Computed values

At the TASK level, an O vacancy–F complex in the interface region of Al₂O₃ on the As-terminated (001) surface of GaAs (depth 1.8 Å into a-Al₂O₃ above interface 1, the upper GaAs(001) face with As termination) (remark: one site in one model; shallow levels aren't counted; includes a wider rearrangement of the stack; its depth differs with its charge) shows a preferred charge state in the p-type limit (Fermi level at the GaAs VBM) of 1 e and a q (E_F at GaAs CBM) of -1 e.